Computed values

gallium mononitride, nearest-neighbor H_i–Va_N pair, charge +1, spin 1/2, about Cs symmetry, nucleus: N with 4 Ga at 1.90 to 1.96 Å, 3.89 Å from the atom with the most spin, mean of 2 alike
functional: DFT-HSE06
remark: this charge is never the stable one
principal component of A(¹⁴N) with the smallest absolute value: 3.14 MHz
¹⁴N principal hyperfine coupling constant (middle by magnitude): 3.15 MHz
¹⁴N hyperfine A-tensor eigenvalue with the largest absolute value: 4.18 MHz
part of the ¹⁴N hyperfine constant a_iso due to core-electron spin polarization: -0.21 MHz

amorphous Al2O3 with 7.2 OH per nm², Mo(C6H6)2 adsorbed on a full inhibitor layer of acetylacetone (enol) (bound by Hacac + OH* → C5H7O2* + H2O; 3.6 per nm²), less one molecule per cell,, 1.11 nm² cell
functional: optB88-vdW//r2SCAN+rVV10
remark: not checked against measurements; a structure isn't fully relaxed; one patch of a glass that a learned potential made; the slab has a lower form
non-dissociative adsorption energy (negative if bound): -0.72 eV

[Cr(H2O)6]³⁺(aq) + SO4²⁻(aq) ⇌ [Cr(SO4)(H2O)5]⁺(aq) + H2O, ligand, in any protonation state: sulfate
functional: ωB97M-V/SMD//B3LYP-D4 with no outer waters
remark: this method missed its lab check; the method's mean absolute error on like measurements is 8.1 log units
log10 K_assoc at T = 25 °C: 18.6
standard reaction free energy ΔG° at 25 °C: -106.0 kJ mol⁻¹

hydroxylated monoclinic HfO2(001) surface (7.6 bridging OH/nm²), C atom (in C9H24HfN3; bonded to 3 H and N; one of 3 alike) of the adsorbed product of the step O-H* + Hf(NEtMe)4 → O-Hf(NEtMe)3* + HNEtMe, coverage 0.95 per nm²
functional: r2SCAN on r2SCAN+rVV10 geometries
remark: the product may have lower forms
initial-state Bader charge of C (no core hole): 0.39 e
Bader charge on C in the core-hole state, including the charge of the hole: -0.79 e
increase in the adsorbate's Bader electron population with the core hole (an overestimate of the charge transfer): 0.15
highest minus lowest initial-state C 1s core-level shift (CLS) among like atoms: 0.11 eV

amorphous In-Ga-Zn oxide (In:Ga:Zn = 3:1:2), In atom (bonded to 6 O at 2.07 to 2.58 Å), defect-free, quenched sample 6
functional: HSE06 on r2SCAN geometries
remark: such values missed their lab check, which had only other elements; a learned potential made the glass
¹¹⁵In quadrupolar coupling constant C_Q: 376 MHz

a free-standing (101) film of 4 cation layers cut from anatase (I41/amd) TiO2, 2×1 cell, with 2 HF taken up on each face per 39 Å² cell
functional: LDA on r2SCAN+rVV10 geometries
remark: not checked against measurements
surface energy γ (mean of both faces, relative to the crystal and free HF at 0 K): -0.5 J/m2
[E(slab + n HF) − E(bare slab) − n E(HF)]/n: -1.499 eV

amorphous SiO2 with 4.1 OH/nm², reaction O-H* + TiCl4 → O-TiCl3* + HCl at a full inhibitor layer of bis(dimethylamino)dimethylsilane (bound by SiMe2(NMe2)2 + H* → SiC4H12N* + C2H7N; 2.1 per nm²), less one molecule per cell,, 1.45 nm² cell, gas at 10 Pa
functional: transition-state theory on r2SCAN+rVV10
remark: not checked against measurements; a higher saddle may lie on the way; an unconfirmed saddle; one patch of a glass that a learned potential made; the reference layer relaxed to a lower form; the slab has a lower form; with estimated vibrations
Arrhenius activation energy of the surface reaction starting from the adsorbed state at 250 °C: 0.52 eV
log10 of the attempt frequency for reaction from the adsorbed state in s⁻¹ at 250 °C: 13.1
log10 of the rate constant from the adsorbed state in s⁻¹ at 250 °C: 8.1
log10 of the reverse rate constant in s⁻¹ at 250 °C: 11.5
log10 of the reaction probability at 250 °C: -3.5

vapor-phase elimination of atomic Cl from CHCl3 to give CHCl2
functional: PBE0-D3(BJ)//ωB97X-D3(BJ)
remark: not checked against measurements
bond cleavage energy at 0 K: 3.06 eV

vacancy of Pb paired with a vacancy of O at the 180° domain wall on (100) in tetragonal PbTiO3, with a and b clamped to SrTiO3, charge 0, defect at (0, 0, 0) and (-0.5, -0.5, 0) of the non-polar parent's cell, one defect per 65 Å² of wall, wall moving held flat
functional: LDA on r2SCAN+rVV10 geometries
remark: not checked against measurements; may not be converged with the cell's length
domain-wall propagation barrier in the absence of the defect, at equal wall area: 0.360 eV

a shorted capacitor of tetragonal (P4mm) KNbO3 (001) between Rh-ended RhAl(001) electrodes, 17 cation planes thick, ending in KO, CsCl-type RhAl strained to fit the film, abrupt single-domain model
functional: PBEsol with a finer k-mesh on r2SCAN+rVV10 geometries
remark: the same calculation in HSE06 missed its lab check; the electrode is strained by up to 5.6%; carriers spilled into the film in r2SCAN+rVV10, so barriers and fields reflect a pinned band edge, not the interface
electron barrier Φ_e at the interface with negative bound polarization charge: 0.66 eV
conduction-band offset from the electrode Fermi level (P toward the interface): -0.02 eV
hole barrier height for polarization directed away from the interface: 0.88 eV
hole injection barrier at the electrode to which the polarization points: 1.56 eV

gas-phase dissociative ionization e⁻ + Rh(MeCp)(C4H6) → Rh(MeCp) + 1,3-C4H6⁺ + 2 e⁻, ligand: butadiene
functional: B2GP-PLYP-D3(BJ)//ωB97X-D3(BJ)
remark: not checked against measurements
thermochemical threshold E_th(0 K): 12.65 eV

tetragonal (P42/nmc) Hf0.5Zr0.5O2 with Nb on 12.5% of the cation sites and compensating vacancies on 3.12% of the cation sites, stress-free, one quasi-random Zr14Hf13Nb4O64 cell
functional: DFT-r2SCAN
remark: the same calculation in r2SCAN+rVV10 missed its lab check; the tetragonal cell is distorted, and is tetragonal only on average
energy relative to the polar o-phase (Pca2_1): 32.0 meV per formula unit